crystal  symmetry  theory  remark  result
tetragonal LuNpO$_{4}$  No. 123  r²SCAN shifted to the HSE06 gap  -  theoretical energy difference ΔE (absorption onset minus band gap) 0.62 eV; optical absorption edge at 10 μm⁻¹ (direct transitions only) 2.92 eV; direct-transition absorption coefficient α(589 nm) 0.00 per μm; ideal solar cell efficiency for a 0.5 μm thick absorber with direct absorption only 6.9 %
orthorhombic Ca$_{2}$S$_{3}$Sn  No. 71  r²SCAN shifted to the HSE06 gap  -  long-wavelength limit of the optical refractive index n$_{∞}$ 2.79; high-frequency relative permittivity 7.79; 589 nm refractive index 4.11; static electronic birefringence 0.605; Δn at 589 nm 3.082; optical absorption edge at 1 μm⁻¹ (direct transitions only) 1.98 eV
cubic FeNiO$_{6}$Sr$_{2}$  No. 225  r²SCAN+U  -  V$_{zz}$(Sr) 0.00 ×10²¹ V/m²; V$_{zz}$(Ni) 0.00 ×10²¹ V/m²; V$_{zz}$(Fe) 0.00 ×10²¹ V/m²; V$_{zz}$(O) 14.8 ×10²¹ V/m²; η$_{Q}$(O) 0.00; unsigned quadrupole coupling constant (QCC) of O 9.15 MHz
orthorhombic Ga$_{3}$SnSr$_{2}$  No. 69  r2SCAN  metallic, and in good metals electrons carry most of the heat  Pugh's ratio B/G 1.24; longitudinal sound velocity 4.34 km s⁻¹; transverse sound velocity 2.70 km s⁻¹; mean acoustic wave velocity 2.98 km s⁻¹; Debye characteristic temperature 295 K; κ$_{L}$,min 0.60 W/(m K)
tetragonal Ge$_{4}$Ni$_{15}$V  No. 123  r2SCAN  -  minimum Ni–Ni interatomic distance 2.46 angstrom; minimum V–Ni interatomic distance 2.46 angstrom; minimum Ni–Ge interatomic distance 2.47 angstrom
SrCoGe3  Cmmm  r2SCAN  -  plasma energy ħω_p 2.72 eV; root mean square (RMS) electron velocity on the Fermi surface 3.52 ×10⁵ m/s; electrical resistivity times electron MFP 26.0 ×10⁻¹⁶ Ω m²; ω$_{p}$,min 1.82 eV; maximum plasma energy ħω_p 3.64 eV; ρλ along the most favorable axis 14.5 ×10⁻¹⁶ Ω m²
monoclinic B$_{36}$CSi$_{9}$Y$_{2}$  No. 8  r2SCAN  -  ΔE$_{f}$ -0.23 eV/atom
tetragonal AlGa$_{4}$Ir  No. 140  r2SCAN  -  ΔE$_{f}$ -0.35 eV/atom
tetragonal Rh$_{2}$TaZn  No. 139  r2SCAN  -  abs. cross section per particle volume (small sphere in water, 400–700 nm) 8.5 μm²/μm³; abs. cross section per particle volume (small sphere in water, 700–1350 nm) 5.6 μm²/μm³
monoclinic C$_{4}$H$_{14}$N$_{2}$O$_{6}$S$_{2}$Zn  No. 15  r²SCAN + SOC  -  spin splitting of the valence band 0.00 meV; valence-band spin-splitting coefficient α 0.00 eV Å; conduction band spin-splitting energy 0.00 meV; SOC-induced spin-splitting parameter α (conduction band) 0.00 eV Å
Mg4Co  Ibam  r2SCAN  -  average volume of magnesium atoms by Bader partitioning 14.1 Å3; average volume of cobalt atoms by Bader partitioning 40.8 Å3
Mg4Pd5Sb4  R3m  r2SCAN  -  real part of the dielectric constant at a wavelength of 633 nm -0.71; imaginary part of the dielectric constant at a wavelength of 633 nm 2.6